Simulation summary

LC-ωPBE-D3(BJ)/SMD//B3LYP-D4 gives HF-assisted water attack on Si(SiH$_3$)$_3$–Br (molecular model of halogen-etched silicon) with Si–Br bond rupture in aqueous solution (3 additional explicit water molecules, 1 M etchant, associative mechanism) (remark: this method missed its lab check; the change with temperature is unreliable; another of the molecules may react from a side branch more easily; rough, as its top isn't a saddle) a lg(k/s⁻¹) per bond from Eyring theory at 80 °C and c(etchant) = 1 mol/L of 5.7. PBE0-D3(BJ)/SMD//B3LYP-D4 predicts that Ti–O bond cleavage in Ti(OH)$_3$-OTi(OH)$_3$ (a cluster model of TiO$_2$) by HBr in aqueous solution (3 additional explicit water molecules, 1 M preassociated etchant, incoming ligand binds to the metal first) (remark: this method missed its lab check; the change with temperature is unreliable; rough, as its top isn't a saddle; the metal has fewer neighbors than in many solids, so may react far more easily than its film; the metal may hold too few waters; ωB97M-V's barriers on metals are below measured ones; forms with a further bridge, which can be much lower, were left out) has a log₁₀(k$_{TST}$/s⁻¹) per bond (80 °C, [preassociated etchant] = 1 M) of 5.1. PBE0-D3(BJ)/SMD//B3LYP-D4 gives Ge–Si bond cleavage in Ge(SiH$_3$)(OH)$_2$-SiH$_3$ (a cluster model of SiGe) by HF in aqueous solution (6 additional explicit water molecules, 1 M etchant, associative mechanism) (remark: this method missed its lab check; the change with temperature is unreliable; ωB97M-V's barriers for Ge and SiGe are far above those from measured etch rates) a lg(k/s⁻¹) per bond from Eyring theory at 80 °C and c(etchant) = 1 mol/L of -9.5. LC-ωPBE-D3(BJ)/SMD//B3LYP-D4 predicts that Si–N bond cleavage in SiF$_3$-NHSi(CH$_3$)$_3$ (a cluster model of SiCN) by HF in aqueous solution (3 additional explicit water molecules, 1 M etchant, associative mechanism) (remark: this method missed its lab check; the change with temperature is unreliable; ωB97M-V's Si-N barriers are far below those from measured etch rates) has a lg(k/s⁻¹) per bond from Eyring theory at 80 °C and c(etchant) = 1 mol/L of 2.5. ωB97M-V/C-PCM//B3LYP-D4 predicts that the aqueous cleavage of the Si-Si bond of SiHF-Si on an edge of a ten-atom cage cut from silicon and capped with H, as on a (100) face (a cluster model of silicon) by F⁻ with NH4⁺ (3 further explicit waters, etchant at 1 mol/L, its parts already together, associative path) (remark: this method missed its lab check; the change with temperature is unreliable; B3LYP-D4 and ωB97M-V disagree, so the saddle may be misplaced) has a log₁₀(k$_{TST}$/s⁻¹) per bond (80 °C, [preassociated etchant] = 1 M) of 3.1. LC-ωPBE-D3(BJ)/SMD//B3LYP-D4 gives the Si(OH)$_3$-Si(SiH$_3$)(GeH$_3$)$_2$/HF$_2$⁻ etch reaction (SiGe cluster model, Si-Si bond breaking, aqueous) (3 additional explicit water molecules, 1 M etchant, associative mechanism) (remark: this method missed its lab check; the change with temperature is unreliable) a lg(k/s⁻¹) per bond from Eyring theory at 80 °C and c(etchant) = 1 mol/L of 2.4. r2SCAN-D4/SMD//B3LYP-D4 predicts that Ge–O bond cleavage in Ge(OH)$_3$-OGe(OH)$_3$ (a cluster model of GeO$_2$) by H$_3$PO$_4$ in aqueous solution (microsolvated with 1 extra H2O, 1 mol·L⁻¹ etchant, associative (via adduct)) (remark: this method missed its lab check; the change with temperature is unreliable) has a lg(k/s⁻¹) per bond from Eyring theory at 80 °C and c(etchant) = 1 mol/L of 7.4 and a lg(k/s⁻¹) per bond from Eyring theory at 160 °C and c(etchant) = 1 mol/L of 7.0. ωB97M-V/C-PCM//B3LYP-D4 predicts that Ga–As bond cleavage in Ga(OH)$_2$(H$_2$O)-AsH$_2$ (a cluster model of GaAs) by HF in aqueous solution (pathway with the entering group first bound to the metal, at 1 M etchant with 4 more explicit waters) (remark: this method missed its lab check; the change with temperature is unreliable; the metal has fewer neighbors than in many solids, so may react far more easily than its film; the metal may hold too few waters; ωB97M-V's barriers on metals are below measured ones) has a lg(k/s⁻¹) per bond from Eyring theory at 80 °C and c(etchant) = 1 mol/L of -0.8. r2SCAN-D4/SMD//B3LYP-D4 gives the aqueous SiF$_3$-NHBH$_2$ + OH⁻ reaction (Si–N cleavage, SiBN cluster model) (3 additional explicit water molecules, 1 M etchant, associative mechanism) (remark: this method missed its lab check; the change with temperature is unreliable; ωB97M-V's Si-N barriers are far below those from measured etch rates) a lg(k/s⁻¹) per bond from Eyring theory at 80 °C and c(etchant) = 1 mol/L of 0.3. r2SCAN-D4/SMD//B3LYP-D4 gives the aqueous cleavage of the Si-N bond of SiF3-NHBH2 (a cluster model of SiBN) by HF with H3O⁺ (3 further explicit waters, etchant at 1 mol/L, its parts already together, associative path) (remark: this method missed its lab check; the change with temperature is unreliable; ωB97M-V's Si-N barriers are far below those from measured etch rates) a log₁₀(k$_{TST}$/s⁻¹) per bond (80 °C, [preassociated etchant] = 1 M) of 3.4. PBE0-D3(BJ)/SMD//B3LYP-D4 predicts that the aqueous cleavage of the In-O bond of In(OH)2(H2O)-OGa(OH)2(H2O) (a cluster model of an oxide of In, Ga, Zn or Sn, such as IGZO or ITO) by H2O2 (keeping its O-O bond) (3 further explicit waters, etchant at 1 mol/L, a path on which the metal first binds the new group) (remark: this method missed its lab check; the change with temperature is unreliable; the metal has fewer neighbors than in many solids, so may react far more easily than its film; the metal may hold too few waters; ωB97M-V's barriers on metals are below measured ones; forms with a further bridge, which can be much lower, were left out) has a lg(k/s⁻¹) per bond from Eyring theory at 80 °C and c(etchant) = 1 mol/L of 6.4. DLPNO-CCSD(T)/CBS//B3LYP-D4 plus ωB97M-V/SMD solvation gives the F⁻-mediated oxidation of the Si-Si linkage of cluster SiH$_2$(OH)-SiH$_3$ (silicon model) by H$_2$O$_2$ in H2O (3 more explicit waters, c(etchant) = 1 mol/L, etchant preassembled, oxidation in multiple steps) (remark: this method missed its lab check; the change with temperature is unreliable) a log₁₀(k$_{TST}$/s⁻¹) per bond (80 °C, [preassociated etchant] = 1 M) of 2.9. ωB97M-V/C-PCM//B3LYP-D4 predicts that HF-induced Ti–O bond scission in Ti(OH)$_3$-OSi(OH)$_3$ (a cluster representing titanium silicate) in water (pathway with the entering group first bound to the metal, at 1 M etchant with 3 more explicit waters) (remark: this method missed its lab check; the change with temperature is unreliable; the metal has fewer neighbors than in many solids, so may react far more easily than its film; the metal may hold too few waters; ωB97M-V's barriers on metals are below measured ones; forms with a further bridge, which can be much lower, were left out) has a lg(k/s⁻¹) per bond from Eyring theory at 80 °C and c(etchant) = 1 mol/L of 4.2. LC-ωPBE-D3(BJ)/SMD//B3LYP-D4 predicts that the aqueous-phase HF$_2$⁻ + Ge(OGeH$_3$)(GeH$_3$)$_2$-GeH$_3$ step cleaving the Ge-Ge bond (cluster representation of germanium with native oxide) (extra explicit H2O: 3, etchant: 1 mol/L, pathway: direct, no adduct) (remark: this method missed its lab check; the change with temperature is unreliable; ωB97M-V's barriers for Ge and SiGe are far above those from measured etch rates) has a lg(k/s⁻¹) per bond from Eyring theory at 80 °C and c(etchant) = 1 mol/L of -9.5. r2SCAN-D4/SMD//B3LYP-D4 gives the Sc-N hydrolysis step in acidic wet etching of ScN (modeled by the ScCl$_2$(H$_2$O)-NHSc(OH)$_2$(H$_2$O) cluster) with aqueous H$_3$O⁺ (reactants plus 3 explicit H2O, etchant conc. 1 M, hydrolysis route) (remark: this method missed its lab check; the change with temperature is unreliable; the metal has fewer neighbors than in many solids, so may react far more easily than its film; the metal may hold too few waters; ωB97M-V's barriers on metals are below measured ones; forms with a further bridge, which can be much lower, were left out) a lg(k/s⁻¹) per bond from Eyring theory at 80 °C and c(etchant) = 1 mol/L of 4.3 and a lg(k/s⁻¹) per bond from Eyring theory at 160 °C and c(etchant) = 1 mol/L of 5.7. r2SCAN-D4/SMD//B3LYP-D4 predicts that the splitting of the silicon model compound Si(SiH$_3$)(OH)$_2$-SiH$_3$ at the Si-Si bond by the HF$_2$⁻ anion in water (no explicit water beyond the model, etchant concentration 1 mol·L⁻¹, associative mechanism) (remark: this method missed its lab check; the change with temperature is unreliable; with so few waters the barrier may be far off) has a lg(k/s⁻¹) per bond from Eyring theory at 80 °C and c(etchant) = 1 mol/L of 6.3.